Computed values

Q: What does r2SCAN+rVV10//rev-vdW-DF2 give for the reaction MoF6(g) + 3 H2O(g) → Mo(s) + 3/2 O2(g) + 6 HF(g) (remark: this method missed its lab check, putting depositions too far uphill)?
A: The electronic reaction energy ΔEr is 8.99 eV, the reaction Gibbs energy at 200 °C with all gaseous species at partial pressures of 1 bar is 6.48 eV, the reaction Gibbs energy at 300 °C with all gaseous species at partial pressures of 1 bar is 6.00 eV and the reaction Gibbs energy at 400 °C with all gaseous species at partial pressures of 1 bar is 5.52 eV.